Simulation summary

Crystal  Space group  Theory  Mean distance between the I site and its first-shell neighbors [angstrom]
monoclinic C10H10I4N2Zn  P2_1/c, No. 14  r²SCAN+D3(BJ)  2.770
monoclinic CH3I  P2_1/c, No. 14  rVV10  2.177
monoclinic RbVOI4  C2/m, No. 12  r²SCAN+D3(BJ)  2.802